Simulation summary

trigonal BeZn₂Se₂Te (space group P3m1) by MS2 → E_f -0.61 eV atom⁻¹
Cr4Te5Se3 (space group R3) by r2SCAN meta-GGA → E_f -0.40 eV atom⁻¹
tetragonal CsNaLiTaS₄ (space group I4̄), 3 GPa by vdW-DF3-opt2 → average volume per atom 24.6 A^3/atom
tetragonal V₂MoAu (space group P4/mmm) by HSE06 hybrid DFT (remark: without LO-TO splitting) → maximum zone-center phonon frequency (no LO-TO splitting) 295 1/cm